Simulation summary

| compound | case | functional | r(Cl-Ti) [Å] |
|---|---|---|---|
| gaseous titanium tetrachloride (TiCl4) | Cl atom (bonded to Ti; one of 4 alike), isolated molecule | r²SCAN+rVV10 | 2.17 |
| gaseous dichlorobis(cyclopentadienyl)titanium (TiCp2Cl2) | Cl atom (bonded to Ti; one of 2 alike), isolated molecule | r²SCAN+rVV10 | 2.32 |